DFT results

W2S2SeTe in P3m1, I substituting for Te (site 2 of 2), 1 in 6 by LDA → theoretical E_gap (HOMO-LUMO) 0.000 eV